Task: estimate the ωB97M-V//r2SCAN+rVV10 result for the reaction O-Hf(C5H5)(NMe2)2* + HCOOH → O-Hf(C5H5)(NMe2)(O2CH)* + HNMe2 (co-reactant's ligand exchange; following O-H* + HfCp(NMe2)3 → O-Hf(C5H5)(NMe2)2* + HNMe2; the grafted Hf is bonded to one O of the surface) on α-cristobalite SiO2(101) with single silanols (one OH per surface Si) at 4.9 per nm² (1.63 nm² surface cell) (remark: r2SCAN+rVV10 missed its lab check on barriers).
Answer: activation energy from the adsorbed state 0.08 eV, energy of the transition state above the separated reactants -0.34 eV, reverse barrier from the adsorbed products 1.12 eV and energetic span of the reaction path, desorption included (largest rise from any state to a later one) 0.66 eV

Q: What does r2SCAN meta-GGA give for TaN [P-6m2] (WC-type structure, in biaxial tension in (0001), equal strains in the plane, free along its normal) (remark: past the first instability in r2SCAN)?
A: The strain energy Es at biaxial strain ε = 16% is 994.5 meV atom⁻¹, the strain energy Es at biaxial strain ε = 18% is 1200.4 meV atom⁻¹, the strain energy Es at biaxial strain ε = 20% is 1413.0 meV atom⁻¹, the strain energy Es at biaxial strain ε = 22% is 1629.7 meV atom⁻¹, the strain energy Es at biaxial strain ε = 24% is 1848.4 meV atom⁻¹ and the strain energy Es at biaxial strain ε = 26% is 2067.0 meV atom⁻¹.

Q: What does DFT (PBEsol) give for a random distribution of Si on the Hf sublattice of HfSi (hafnium monosilicide) [#62] (Hf-site fraction 12%, overall site fraction 6.2/100) (remark: many defects may have changed form on relaxing; not fully relaxed)?
A: The typical nearest-neighbour Hf–Hf separation is 3.30 Å, the typical nearest-neighbor distance from Hf to Si is 2.67 Å and the typical nearest-neighbour Si–Si separation is 2.42 Å.

Q: What does r2SCAN+rVV10//rev-vdW-DF2 give for the surface step CH2CC* + O* → CHCC* + OH* on the (0001) face of ruthenium (remark: not checked against measurements)?
A: The reaction energy E_rxn, non-interacting separate adsorbates is 0.72 eV.

Task: estimate the harmonic transition-state theory on rev-vdW-DF2 result for the reaction W((CH3)3CN)(N(CH3)2)* → W((CH3)3CN)* + N(CH3)2* on W(110) (remark: this method missed its lab check on barriers).
Answer: log10 k_fwd (s⁻¹) at 200 °C 0.3, log10 k_fwd (s⁻¹) at 300 °C 2.5 and log10 k_fwd (s⁻¹) at 400 °C 4.1

Task: estimate the PBEsol on r2SCAN geometries result for P substituting for C at the (111) coherent twin boundary in SiC (silicon carbide) [#216] (rotation twin, q = +1) (remark: not checked against measurements).
Answer: dopant segregation energy at the site closest to the fault plane, taken from the side of the polar fault with the lower dopant energy, negative values meaning segregation is favored 0.040 eV and minimum segregation energy over sites near the planar fault, for the side of the polar fault on which the defect has the lower energy, negative if bound to the fault -0.031 eV

Task: estimate the r2SCAN+rVV10 result for polar orthorhombic (Pca21) Hf0.5Zr0.5O2 with Yb on 12.5% of the cation sites and compensating vacancies on 3.12% of the O sites (stress-free, one quasi-random Hf14Zr14Yb4O62 cell, uniform polarization reversal through the tetragonal structure) (remark: not checked against measurements; the reversed state isn't stable).
Answer: barrier height to the tetragonal (t) phase 19.7 meV per formula unit

Task: estimate the r2SCAN+rVV10 result for Hf(OtBu)4 adsorbed on TiN(111), with a full layer of O in the places of the next N (non-dissociative adsorption, θ = 0.68 nm⁻²) (remark: not checked against measurements; an idealized termination; a bond of the surface opens).
Answer: adsorbate binding energy Eb (more negative = stronger binding) -1.51 eV

Q: What does rev-vdW-DF2 give for Co(Me-amd)2 adsorbed on Co/Si-terminated CoSi(100) precovered with 6.4 Cl per nm² (1.56 nm² cell, Me-amd: N,N'-dimethylacetamidinate)?
A: The adsorbate net charge from Bader charge analysis is -0.30 e, the work-function difference between the surface with and without the adsorbate is -1.38 eV and the ω_max of the adsorbate (harmonic) is 3085 cm-1.

Task: estimate the r2SCAN ΔSCF on r2SCAN+rVV10 geometries result for an O atom (in C9H17HfN2O3; bonded to H and O, and to Hf of the surface; donating an H bond to O) of the adsorbed product of the step O-Hf(C5H5)(NMe2)2* + O3 → O-Hf(C5H5)(NMe2)(NMeCH2-OOOH)* (earlier: HfCp(NMe2)3 binds at O-H and loses NMe2 as HNMe2) on hydroxylated monoclinic HfO2(-111), with 2.3 terminal OH and 2.3 bridging OH per nm² (coverage 0.76 per nm²) (remark: not checked against measurements; the product may have lower forms; less sure, as electrons probably drifted into a level that the hole pulls down).
Answer: O 1s BE shift (reference: O attached to O in O3 vapor) -3.63 eV and O 1s binding-energy shift due to final-state effects (relative to O bonded to O in O3 gas) -2.38 eV

Q: What does LAK on r2SCAN geometries give for a Ga atom (bonded to 5 O; 3.08 Å from the defect) at interstitial H (charge -1; as a hydroxyl; nearest metals Ga at 2.3 Å, Zn at 2.8 Å, Ga at 3.0 Å, Ga at 3.1 Å and Ga at 3.1 Å) in amorphous ternary oxide containing gallium and zinc in a mole ratio of 5 to 1 (remark: such values missed their lab check; a learned potential made the glass; metals trap two of the electrons, and in HSE06 such forms are almost never as stable as charge +1)?
A: The ⁷¹Ga quadrupolar coupling constant C_Q is 20.5 MHz.

Q: What does PBE0-D3(BJ)//ωB97X-D3(BJ) give for the gas-phase dissociative electron attachment e⁻ + CFI → CF + I⁻ (remark: not checked against measurements)?
A: The thermodynamic threshold (T = 0 K) is -0.94 eV.

Q: What does HISS give for an O vacancy with added 2 H near the interface of amorphous Al2O3 on amorphous In3GaZn2O8 (0.4 Å into the amorphous Al2O3 from interface 2) (remark: one site in one model; the passivant doesn't stay bonded at the defect; the defect moves or rebonds away from this site; includes a wider rearrangement of the stack; its depth differs with its charge; the same calculation in HSE06 missed its lab check)?
A: The ε(+4/+2) − E_VBM, a-In3GaZn2O8 is 2.44 eV.

Q: What does r2SCAN-D4//ωB97X-D3(BJ) give for the loss of Br⁻ from WClBr4 on gas-phase electron attachment to leave neutral WClBr3 (remark: not checked against measurements)?
A: The thermodynamic threshold (T = 0 K) is -1.11 eV.

Task: estimate the LAK on r2SCAN geometries result for an O atom (bonded to 3 In; 3.01 Å from the defect) at an O vacancy (charge 0; the missing O was bonded to 2 In and 1 Ga; nearest metals In at 1.5 Å, Ga at 1.9 Å, Zn at 3.0 Å, In at 3.1 Å and Ga at 3.4 Å) in amorphous InGaZnO4 of low density (4.75 g/cm³) (remark: such values missed their lab check; a learned potential made the glass; includes a lasting rearrangement of the glass).
Answer: ¹⁷O quadrupolar coupling constant C_Q 3.94 MHz

Q: What does r2SCAN+rVV10 give for the band of the C-H stretch of CH bonded to C and Si (2 modes per cell) at the reacting site after the step C2H2(g) → C2H2* (at the two atoms of one dimer (bare Si and bare Si)) on otherwise H-covered Si(001)-2×1 (2.4 nm² cell) (remark: the product may have lower forms)?
A: The average bond length for the stretching mode is 1.091 Å and the longitudinal Cartesian force constant between the bonded atoms is 31.2 eV/Å².